At the HSE06 level, an As–Ca defect pair (As_N–Ca_Ga) in wurtzite gallium nitride (charge 0, spin 1/2, about C3v symmetry, nucleus: Ca with 4 N at 2.19 to 2.50 Å and 1 As at 2.63 Å, part of the defect, 2.63 Å from the atom with the most spin) shows a quadrupole coupling constant e²qQ/h of ⁴³Ca of -6.95 MHz, an EFG asymmetry (Vxx − Vyy)/Vzz of 0.00, a Voronoi atomic spin population ρ of 0.092 electrons, an atomic s spin population ρs (PAW sphere) of 0.009 electrons, a p-orbital spin population in the atom's PAW sphere of 0.010 electrons and an integrated d spin density inside the atomic PAW sphere of 0.038 electrons. According to r2SCAN on HSE06 geometries, Ca substituting for Al in w-aluminum nitride (charge 0, spin 1/2, about Cs symmetry, nucleus: Ca with 5 N at 2.18 to 2.91 Å, part of the defect, 2.22 Å from the atom with the most spin) has a quadrupole coupling constant e²qQ/h of ⁴³Ca of -3.75 MHz and a Voronoi atomic spin population ρ of 0.046 electrons. According to r2SCAN on HSE06 geometries, Ca on Zr's site next to Cl on O's site in monoclinic ZrO2 (P21/c) (charge -2, spin 1/2, on the O site with 3 Zr at a mean 2.09 Å, about C1 symmetry, nucleus: Ca with 6 O at 2.21 to 2.45 Å and 1 Cl at 2.66 Å, part of the defect, 3.63 Å from the atom with the most spin) has a quadrupole coupling constant e²qQ/h of ⁴³Ca of -2.72 MHz and a Voronoi atomic spin population ρ of 0.001 electrons.